Simulation summary

| crystal | space group | case | functional | remark | surface energy σ [J m⁻²] |
|---|---|---|---|---|---|
| Zr2TiRuN4 | P21/m | (010) surface, 8.0 Å film | r2SCAN | - | 2.56 |
| LaMn2GeSi(100) surface | I4mm, #107 | 4.0-Å-thick slab | HSE06 | doubtful: it includes the strain energy of another functional's geometry | 1.41 |
| Y3CuO6 | P-1 | (110) surface, 5.8 Å film | r2SCAN | - | 1.00 |
| Rb2NbCl6(111) surface | Fm-3m, #225 | 23.0-Å-thick slab | rMS-RPBEl | doubtful: it includes the strain energy of another functional's geometry | 0.00 |
| SmCo2Ge2 | I4/mmm | (101) surface, 3.7 Å film | PBEsol | - | 1.76 |
| scheelite-type RbO4I(001) surface | - | 12.9-Å-thick slab | HSEsol | doubtful: it includes the strain energy of another functional's geometry | 0.15 |
| BaPdGa(001) surface | P213, #198 | 10.2-Å-thick slab | PBEsol | - | 0.77 |
| V5MnFe4(110) surface | P4/mmm, #123 | 8.0-Å-thick slab | PBEsol | - | 2.78 |
| MgWRh2 | P4/mmm | (110) surface, 4.0 Å film | r2SCAN | - | 2.32 |
| CaNiO3(100) surface | I4/mcm, #140 | 7.6-Å-thick slab | r2SCAN | - | 1.06 |
| Pr2O2Te(101) surface | I4/mmm, #139 | 3.8-Å-thick slab | PET-OMat-S (machine-learned potential) | - | 0.66 |
| antifluorite Rb2O(110) surface | - | 19.0-Å-thick slab | r2SCAN+SOC | - | 0.31 |
| FeCo3Ni2(11-20) surface | P3m1, #156 | 7.4-Å-thick slab | r2SCAN | - | 2.48 |
| LiAuH2(11-20) surface | R-3m, #166 | 7.8-Å-thick slab | r2SCAN+D3(BJ)-ATM | - | 0.54 |
| HfGeSe(100) surface | P4/nmm, #129 | 7.4-Å-thick slab | MACE-MPA-0 (machine-learned potential) | - | 1.14 |
| La6NO5(010) surface | C2/m, #12 | 10.9-Å-thick slab | PBEsol | - | 1.32 |